Computed values

| crystal | symmetry | method | remark | result |
|---|---|---|---|---|
| BiAsN | Cm, no. 8 | r²SCAN and r²SCAN+rVV10 | signs depend on the cell's orientation | ions' part of the Pockels coefficient (r21) -0.04 pm/V; ions' part of the Pockels coefficient (r62) -0.10 pm/V; ions' part of the Pockels coefficient (r11) 0.18 pm/V; ions' part of the Pockels coefficient (r31) 0.75 pm/V; ions' part of the Pockels coefficient (r53) 0.25 pm/V; ions' part of the Pockels coefficient (r33) -1.32 pm/V |
| wurtzite InP | - | r²SCAN and r²SCAN+rVV10 | signs depend on the cell's orientation | ions' part of the Pockels coefficient (r33) 0.74 pm/V; ions' part of the Pockels coefficient (r13) -0.19 pm/V; ions' part of the Pockels coefficient (r51) -0.18 pm/V |
| BaAu₂GeSeS₃ | P1, no. 1 | r²SCAN and r²SCAN+rVV10 | signs depend on the cell's orientation | ions' part of the Pockels coefficient (r31) -4.48 pm/V; ions' part of the Pockels coefficient (r21) 4.03 pm/V; ions' part of the Pockels coefficient (r53) -0.82 pm/V; ions' part of the Pockels coefficient (r62) 0.53 pm/V; ions' part of the Pockels coefficient (r12) 0.31 pm/V; ions' part of the Pockels coefficient (r33) 0.32 pm/V |
| NaHSO₄·H₂O | Cc, no. 9 | r2SCAN meta-GGA | signs depend on the cell's orientation | ions' part of the Pockels coefficient (r33) 1.15 pm/V; ions' part of the Pockels coefficient (r53) -1.44 pm/V; ions' part of the Pockels coefficient (r31) -1.32 pm/V; ions' part of the Pockels coefficient (r62) -0.91 pm/V; ions' part of the Pockels coefficient (r21) -0.79 pm/V; ions' part of the Pockels coefficient (r23) 0.85 pm/V |
| Sn3W(PO4)6 | R3 | r2SCAN meta-GGA | signs depend on the cell's orientation | ions' part of the Pockels coefficient (r33) 0.45 pm/V; ions' part of the Pockels coefficient (r13) -0.77 pm/V; ions' part of the Pockels coefficient (r22) -0.33 pm/V; ions' part of the Pockels coefficient (r11) 0.13 pm/V; ions' part of the Pockels coefficient (r51) 0.20 pm/V; ions' part of the Pockels coefficient (r41) -0.08 pm/V |
| zirconium tin oxide (ZrSnO₄) | I-4m2, no. 119 | r2SCAN meta-GGA | signs depend on the cell's orientation | ions' part of the Pockels coefficient (r51) 2.88 pm/V; ions' part of the Pockels coefficient (r13) 1.53 pm/V |
| wurtsalt ZnZrN2 | P3m1 | r2SCAN meta-GGA | signs depend on the cell's orientation | ions' part of the Pockels coefficient (r22) 1.61 pm/V; ions' part of the Pockels coefficient (r51) 2.12 pm/V; ions' part of the Pockels coefficient (r13) -0.40 pm/V; ions' part of the Pockels coefficient (r33) 1.20 pm/V |
| YSiF₇ | P2₁, no. 4 | r2SCAN meta-GGA | signs depend on the cell's orientation | ions' part of the Pockels coefficient (r12) -0.69 pm/V; ions' part of the Pockels coefficient (r32) -0.46 pm/V; ions' part of the Pockels coefficient (r52) -0.35 pm/V; ions' part of the Pockels coefficient (r61) -0.33 pm/V; ions' part of the Pockels coefficient (r43) -0.27 pm/V; ions' part of the Pockels coefficient (r63) -0.10 pm/V |
| zirconium tungsten oxide (ZrW₂O₈) | P2₁3, no. 198 | r2SCAN meta-GGA | signs depend on the cell's orientation | ions' part of the Pockels coefficient (r41) -0.55 pm/V |
| Hg₃AsS₄Br | P6₃mc, no. 186 | r2SCAN meta-GGA | signs depend on the cell's orientation | ions' part of the Pockels coefficient (r33) 3.66 pm/V; ions' part of the Pockels coefficient (r51) -3.19 pm/V; ions' part of the Pockels coefficient (r13) 0.26 pm/V |
| yttrium bismuth magnesium oxide (YBiMg₂O₆) | R3, no. 146 | r2SCAN meta-GGA | signs depend on the cell's orientation | ions' part of the Pockels coefficient (r13) -3.87 pm/V; ions' part of the Pockels coefficient (r22) -0.87 pm/V; ions' part of the Pockels coefficient (r33) 0.18 pm/V; ions' part of the Pockels coefficient (r51) -0.35 pm/V; ions' part of the Pockels coefficient (r11) 0.04 pm/V; ions' part of the Pockels coefficient (r41) 0.52 pm/V |
| Ga₄B₆O₁₅ | R3, no. 146 | r2SCAN meta-GGA | signs depend on the cell's orientation | ions' part of the Pockels coefficient (r33) -0.31 pm/V; ions' part of the Pockels coefficient (r13) 0.19 pm/V; ions' part of the Pockels coefficient (r51) 0.21 pm/V; ions' part of the Pockels coefficient (r22) -0.26 pm/V; ions' part of the Pockels coefficient (r11) -0.02 pm/V; ions' part of the Pockels coefficient (r41) 0.01 pm/V |